Simulation summary

When the (11-20) rhombohedral ordered Sc<sub>0.75</sub>In<sub>0.25</sub>N surface [#166] (film thickness 4.9 Å) is calculated with PBE, the mean nearest-neighbour (NN) spacing is 2.188 Å, the height difference between the highest and lowest nuclei in the film is 3.497 Å and the minimum atomic pair distance r<sub>min</sub> is 2.098 Å. We ran PBEsol on the (100) tetragonal TiZrSr<sub>2</sub>O<sub>6</sub> surface [#87] (film thickness 8.4 Å) and found that its mean nearest-neighbour (NN) spacing is 2.039 Å, its height difference between the highest and lowest nuclei in the film is 7.620 Å and its minimum atomic pair distance r<sub>min</sub> is 1.758 Å. When the (10-10) hexagonal TiS surface [#194] (film thickness 11.3 Å) is calculated with PBE, the mean nearest-neighbour (NN) spacing is 2.420 Å, the height difference between the highest and lowest nuclei in the film is 10.46 Å and the minimum atomic pair distance r<sub>min</sub> is 2.340 Å. We ran PBEsol on a (101)-oriented slab of AgO (thickness ~8 Å, Se replacing the outermost O atoms) and found that its mean nearest-neighbour (NN) spacing is 2.134 Å, its thickness d from the bottommost to the topmost atom is 8.548 Å and its distance from a substituted site to the nearest host atom in the film is 2.416 Å. When the (100) rutile-type SiO<sub>2</sub> surface (film thickness 8.4 Å) is calculated with PBEsol, the mean nearest-neighbour (NN) spacing is 1.735 Å, the height difference between the highest and lowest nuclei in the film is 8.091 Å and the minimum atomic pair distance r<sub>min</sub> is 1.692 Å. When a two-dimensional (2D) nanosheet of trigonal BAs [#156] (3 ML) is calculated with rev-vdW-DF2, the mean nearest-neighbour (NN) spacing is 1.956 Å, the thickness d from the bottommost to the topmost atom is 7.428 Å and the average interlayer spacing is 3.689 Å. When the (11-20) hexagonal MoZrN<sub>2</sub> surface [#187] (film thickness 6.0 Å) is calculated with PBEsol, the mean nearest-neighbour (NN) spacing is 2.062 Å, the height difference between the highest and lowest nuclei in the film is 4.594 Å and the minimum atomic pair distance r<sub>min</sub> is 1.988 Å. We ran PBE on the (001) cubic MgO surface [#223] (film thickness 3.8 Å) and found that its mean nearest-neighbour (NN) spacing is 1.936 Å, its height difference between the highest and lowest nuclei in the film is 2.890 Å and its minimum atomic pair distance r<sub>min</sub> is 1.917 Å. We ran PBE+D3(BJ) on a sheet of BiSbSe3 [Cm] (2 layers) and found that its mean nearest-neighbour (NN) spacing is 2.709 Å, its thickness d from the bottommost to the topmost atom is 16.16 Å and its average interlayer spacing is 9.193 Å. When a sheet of IrTe2 [P-3m1] (3 layers) is calculated with PBE+D3(BJ), the mean nearest-neighbour (NN) spacing is 2.657 Å, the thickness d from the bottommost to the topmost atom is 13.53 Å and the average interlayer spacing is 5.349 Å. We ran PBE on the (111) surface of L12 Ni3Fe [Pm-3m] (4.1 Å film) and found that its mean nearest-neighbour (NN) spacing is 2.421 Å, its height difference between the highest and lowest nuclei in the film is 1.983 Å and its minimum atomic pair distance r<sub>min</sub> is 2.421 Å. When the (101) surface of Ta2Si [I4/mcm] (5.8 Å film) is calculated with LDA, the mean nearest-neighbour (NN) spacing is 2.538 Å, the height difference between the highest and lowest nuclei in the film is 4.162 Å and the minimum atomic pair distance r<sub>min</sub> is 2.480 Å. We ran PBEsol on the (11-20) surface of ScAlN2 [R-3m] (6.1 Å film) and found that its mean nearest-neighbour (NN) spacing is 1.937 Å, its height difference between the highest and lowest nuclei in the film is 4.659 Å and its minimum atomic pair distance r<sub>min</sub> is 1.890 Å. When the (010) orthorhombic NiPdSi<sub>2</sub> surface [#26] (film thickness 5.8 Å) is calculated with PBEsol, the mean nearest-neighbour (NN) spacing is 2.326 Å, the height difference between the highest and lowest nuclei in the film is 4.709 Å and the minimum atomic pair distance r<sub>min</sub> is 2.294 Å. When the (010) orthorhombic CrTi<sub>2</sub>Zr<sub>2</sub>N<sub>5</sub> surface [#71] (film thickness 6.5 Å) is calculated with PBEsol, the mean nearest-neighbour (NN) spacing is 2.110 Å, the height difference between the highest and lowest nuclei in the film is 4.504 Å and the minimum atomic pair distance r<sub>min</sub> is 2.027 Å. When the (10-10) surface of Sc2In [P63/mmc] (8.6 Å film) is calculated with PBEsol, the mean nearest-neighbour (NN) spacing is 2.921 Å, the height difference between the highest and lowest nuclei in the film is 7.233 Å and the minimum atomic pair distance r<sub>min</sub> is 2.824 Å. When the (110) tetragonal TiHf<sub>2</sub>N<sub>3</sub> surface [#139] (film thickness 6.7 Å) is calculated with PBE, the mean nearest-neighbour (NN) spacing is 2.148 Å, the height difference between the highest and lowest nuclei in the film is 4.625 Å and the minimum atomic pair distance r<sub>min</sub> is 2.011 Å. When the (110) cubic AlCuCo surface [#216] (film thickness 3.9 Å) is calculated with PBE, the mean nearest-neighbour (NN) spacing is 2.390 Å, the height difference between the highest and lowest nuclei in the film is 2.698 Å and the minimum atomic pair distance r<sub>min</sub> is 2.367 Å. When a two-dimensional (2D) nanosheet of trigonal ordered In<sub>0.5</sub>Ga<sub>0.5</sub>S [#164] (4 ML) is calculated with PBE+D3(BJ), the mean nearest-neighbour (NN) spacing is 2.446 Å, the thickness d from the bottommost to the topmost atom is 28.69 Å and the average interlayer spacing is 7.953 Å. When the (11-20) hexagonal Cr<sub>2</sub>WP<sub>3</sub> surface [#187] (film thickness 6.2 Å) is calculated with PBEsol (remark: doubtful), the mean nearest-neighbour (NN) spacing is 2.278 Å, the height difference between the highest and lowest nuclei in the film is 5.033 Å and the minimum atomic pair distance r<sub>min</sub> is 2.209 Å. When the (010) surface of Li2TiO3 [C2/c] (4.3 Å film) is calculated with PBEsol, the mean nearest-neighbour (NN) spacing is 1.903 Å, the height difference between the highest and lowest nuclei in the film is 3.667 Å and the minimum atomic pair distance r<sub>min</sub> is 1.765 Å. We ran PBEsol on the (11-20) surface of wurtzite GaAs [P63mc] (10.0 Å film) and found that its mean nearest-neighbour (NN) spacing is 2.443 Å, its height difference between the highest and lowest nuclei in the film is 8.435 Å and its minimum atomic pair distance r<sub>min</sub> is 2.415 Å. When the (001) cubic AlAs surface [#205] (film thickness 10.4 Å) is calculated with r2SCAN, the mean nearest-neighbour (NN) spacing is 2.399 Å, the height difference between the highest and lowest nuclei in the film is 8.976 Å and the minimum atomic pair distance r<sub>min</sub> is 2.374 Å. When the (001) C54 TiSi<sub>2</sub> surface (film thickness 4.3 Å) is calculated with PBEsol, the mean nearest-neighbour (NN) spacing is 2.471 Å, the height difference between the highest and lowest nuclei in the film is 2.207 Å and the minimum atomic pair distance r<sub>min</sub> is 2.442 Å.